At the DFT (PBEsol) level, Al12NiCo3Ta8 (space group R-3m) (pressure: 5 GPa) shows a DOS near EF (about ±0.4 eV) of 0.719 states/eV per atom.
According to DFT (PBEsol), Ag6Ni5Mn (space group Immm) (in the MnNi5Zn6 lattice) has a DOS near EF (about ±0.4 eV) of 0.918 states/eV per atom, a near-EF spin polarization of -16.86 %, a G_VRH of 57.26 GPa, a Young's modulus E in the Hill approximation of 161.9 GPa, a highest spin moment of any atom of 3.583 μB and a νH of 0.413.